Calculated properties

Calculations on a Zr atom (bonded to 6 O at 2.03 to 2.31 Å and 1 F at 2.14 Å; bonded to the added F; 3.3 Å into the monoclinic ZrO2(010) from the electrode's outer plane) at F on O's site (2.0 Å into the monoclinic ZrO2(010) from the electrode's outer plane) in a stack of monoclinic ZrO2(010) between TiN(001) electrodes with 5.5 more O per nm² with LAK ΔSCF on r²SCAN geometries (remark: atoms' shifts narrowly missed their lab check; one small model of the interface; without the defect, a final state screened by an electron from the metal, up to 1 eV under the poorly screened one; a final state screened by an electron from the metal, up to 1 eV under the poorly screened one) yield a Zr 3d CLS vs. the same atom with the defect absent of 0.14 eV.